Computed values

* Na2Ti2Sb2O in No. 139, (103) surface, top layer Sb, then Na: r2SCAN meta-GGA E_vac − E_F 3.38 eV
* orthorhombic Sr2Si in Pnma, C on Si's site: r2SCAN with HSE06 band edges (2+/+) level relative to the valence band maximum 0.19 eV, (2+/+) level's depth below the conduction band minimum 0.63 eV, (+/0) level relative to the valence band maximum 0.72 eV, (+/0) level's depth below the conduction band minimum 0.09 eV
* rock-salt lithium hydride, substitutional Ca impurity at the Li site (Ca_Li), under the most favorable growth conditions for the defect: r2SCAN with HSE06 band edges (remark: further charges may be stable) defect formation energy at mid-gap 0.42 eV
* TlBiHg2Br8 in No. 2: r2SCAN+rVV10 heat of formation -0.66 eV atom⁻¹
* baddeleyite (zirconium oxide), La–Ti defect pair (La_Zr–Ti_Zr): PBE0 (remark: the host may rearrange around La_Zr–Ti_Zr(+1); the host may rearrange around La_Zr–Ti_Zr(+2)) (2+/+) level relative to the valence band maximum 0.65 eV
* kermesite (antimony oxysulfide), vacancy on the S sublattice (V_S), Wyckoff position 2i (0.49, 0.31, 0.2), at the chemical potential limit that most favours the defect: r2SCAN+rVV10 with HSE06 band edges (remark: further charges may be stable) defect formation energy at mid-gap 1.06 eV
* MgHg3S4 in P-43m, self-trapped hole: r2SCAN+rVV10 (remark: no self-trapped carrier was found) E_ST 0.00 eV
* monoclinic yttrium orthoniobate, substitutional Fe impurity at the Nb site (Fe_Nb): HSE06 hybrid DFT (+/0) level relative to the valence band maximum 0.64 eV, (+/0) level's depth below the conduction band minimum 4.60 eV, (0/-) level relative to the valence band maximum 1.43 eV, (0/-) level's depth below the conduction band minimum 3.80 eV, (-/2-) level relative to the valence band maximum 1.46 eV, (-/2-) level's depth below the conduction band minimum 3.78 eV
* ordered Ga0.5Al0.5P in No. 115, vacancy on the Al sublattice (V_Al): r2SCAN with HSE06 band edges (remark: further charges may be stable) photoluminescence linewidth at room temperature for recombination of a valence-band hole with the defect in charge state 0 0.32 eV
* Ba4PtO6 in No. 167, (01-12) surface, top layer half a plane of Ba, then O, from the bulk band edges: HSE06 hybrid DFT (remark: The ionisation energy lies outside the usual range, so it may be wrong) electron affinity χ -1.31 eV
* UPtGe in No. 44, (001) surface, top layer half a plane of Pt, then 2 Ge: r2SCAN meta-GGA E_vac − E_F 4.55 eV
* NbCrGe in No. 189, P at infinite dilution: r2SCAN meta-GGA (remark: it replaces Ge) E_sol at the solubility limit -0.03 eV, volume change ΔV -5.0 Å³ per solute atom
* calcite CaCO3 in R-3c, (0001) surface, ending in half a plane of Ca over CO3, from the bulk band edges: HSE06 hybrid DFT electron affinity χ -0.38 eV
* orthorhombic Ca2Si in Pnma, B on Si's site, in the growth that favours it most: r2SCAN with HSE06 band edges formation energy in the +1 charge state with the Fermi level at the valence band maximum 2.06 eV, formation energy in the 0 charge state with the Fermi level at the valence band maximum 1.76 eV, formation energy in the -1 charge state with the Fermi level at the valence band maximum 2.17 eV
* La3Te4 in I-43d, (100) surface, ending in half a plane of La over 2 Te: r2SCAN+rVV10 E_vac − E_F 2.89 eV
* BaTa4O6 in No. 123, (100) surface, top layer BaTaO3, then Ta3O3: r2SCAN meta-GGA E_vac − E_F 1.84 eV